First-principles data

Crystal & Symmetry & Case & Theory & Remark & Result \\
\hline
RuRhAlSi & F-43m & (110) surface, 6.2 Å film & DFT (PBEsol) & - & γ_surf 1.93 J m-2 \\
SrLaAsS & #160 & (11-20) facet, 8.6 Å film & HSE06 hybrid DFT & - & ionization potential 4.06 eV \\
layered perovskite Sr2RuO4 & - & (100) facet, 9.6 Å film & DFT (PBEsol) & - & calculated electronic band gap 0.00 eV \\
zinc-blende ZnS & #216 & substitutional Co on the Zn site, 25% Co & vdW-DF-C09 & - & total magnetic moment per cell 3 Bohr magnetons; largest atomic spin magnetic moment 2.322 Bohr magnetons \\
Mg2Ge & #189 & (10-10) facet, 18.5 Å film & HSE06 hybrid DFT & doubtful: it includes the strain energy of another functional's geometry & γ_surf 0.88 J m-2 \\
Ti5Ni3 & #123 & (110) facet, 4.2 Å film & HSE06 hybrid DFT & - & calculated electronic band gap 0.00 eV \\
Sc2GaSn3 & - & (001) film, about 8 Å thick (on the ordered crystal's own axes), with Zn for the outermost Sn & MVS & - & work function φ 3.28 eV \\
Fe4Co5Ni7 & #10 & neutral vacancy on the Fe sublattice (site 4 of 4), 32-atom cell & HISS & - & average DOS within approximately ±0.4 eV of the Fermi level 0.223 states/eV per atom; DOS spin polarization near EF -10.30 %; total magnetic moment per cell 54.05 Bohr magnetons; largest atomic spin magnetic moment 3.420 Bohr magnetons \\
AgPSe & #62 & - & r2SCAN-L & - & calculated electronic band gap 0.00 eV \\
BaRhGe3 & #107 & (100) facet, 4.5 Å film & HSE06 hybrid DFT & - & work function φ 3.46 eV \\
CaPtAl & Pbcm & (010) surface, 11.3 Å film & r2SCAN+SOC & - & work function φ 3.38 eV \\
Ac4Cu4O4Se3S & #107 & - & MACE-MPA-0 (machine-learned potential) & - & bulk modulus K 65 GPa \\
NbIr5Ga4 & #123 & (110) facet, 6.2 Å film & HSE06 hybrid DFT & doubtful: it includes the strain energy of another functional's geometry & γ_surf 2.11 J m-2 \\
HfCoSi & #62 & neutral Hf antisite on the Co site, 24-atom cell, from the pure elements & DFT (PBEsol) & - & formation energy E_f 2.73 eV \\
Pd2Te3 & R-3c & (10-11) surface, 11.5 Å film & DFT (PBEsol) & - & work function φ 4.97 eV \\
CaAg2S2 & P-3m1 & (11-20) surface, 6.2 Å film & HSE06 hybrid DFT & - & calculated smallest direct gap 1.991 eV \\
PdGeS & Pca21 & P substituting for Ge, 1 in 8 & DFT (PBEsol) & - & calculated HOMO-LUMO gap 0.000 eV \\
Ga6Al3As5TeSb3 & P31m & middle pair & DFT-LDA & doubtful: it includes the strain energy of another functional's geometry & pairwise interaction energy ΔE_int (positive = repulsive) -0.020 eV \\
Ti5NbC2N4 & #156 & neutral vacancy on the N sublattice (site 4 of 4), 48-atom cell & DFT (PBEsol) & - & average DOS within approximately ±0.4 eV of the Fermi level 0.336 states/eV per atom \\
Ba2Ca2SbBiS & #107 & - & TASK & doubtful & directional harmonic mean hole mass ⟨1/mh*⟩⁻¹ 0.361 m_e \\
Ti6InBi & #38 & - & HSE06 hybrid DFT & - & average DOS within approximately ±0.4 eV of the Fermi level 0.859 states/eV per atom \\
Ti3W & Cmcm & (001) surface, 6.6 Å film & vdW-DF-cx & - & work function φ 4.56 eV \\
Mg5In2Ga & #12 & neutral vacancy on the Ga sublattice, 32-atom cell, from the pure elements & HSE06 hybrid DFT & doubtful: it includes the strain energy of another functional's geometry & formation energy E_f 1.47 eV \\
Zr6PdTe2 & P-62m & (10-10) surface, 6.7 Å film & r2SCAN+SOC & - & work function φ 3.67 eV \\